With AM05, we obtain for YInGe2O7 (space group C2) (remark: doubtful: it includes the strain energy of another functional's geometry) an energy of mixing from In2Ge2O7 and Y2Ge2O7 in the C2/m structure of -0.581 meV/atom.